Q: What does ωB97M-V//r2SCAN+rVV10 give for the reaction Ru(tmm)(CO)3 → RuC7H6O3* (in which its C bonds to the surface's O; Ru(tmm)(CO)3 = tricarbonyl(trimethylenemethane)ruthenium) on pristine amorphous HfO2 (1.19 nm² supercell) (remark: not checked against measurements; one patch of a glass that a learned potential made)?
A: The adsorbed-product state energy with respect to the isolated reactants is -1.36 eV.